LDA on r2SCAN+rVV10 geometries run on unsupported (001) nanosheet comprising 6 cationic layers of m-ZrO2 (P21/c), 2×1 lateral cell (54 Å²), no adsorbates, 1 substitutional Ti at Zr sites, dopants in cation layer 1 from the surface (remark: not checked against measurements) finished: energy of solution of rutile TiO2 with formation of monoclinic ZrO2 = -0.560 eV per Ti, change in vacuum-level discontinuity on dopant incorporation (surface near the dopants minus remote surface) = -0.09 eV
PBEsol on r2SCAN+rVV10 geometries run on unsupported (111) nanosheet comprising 6 cationic layers of m-HfO2 (P21/c), no adsorbates, 1 Ti_Hf per 49 Å² supercell, dopants in the second cation plane (remark: not checked against measurements) finished: energy of solution of rutile TiO2 with formation of monoclinic HfO2 = 0.118 eV per Ti, change in vacuum-level discontinuity on dopant incorporation (surface near the dopants minus remote surface) = 0.11 eV